{"compound": "the reaction CH3C(C)CHC(CH)CH3* + O* → CH3C(C)CHC(C)CH3* + OH* on Ru(0001)", "method": "rev-vdW-DF2", "remark": "not checked against measurements", "energy of reaction with all species adsorbed separately [eV]": 0.33}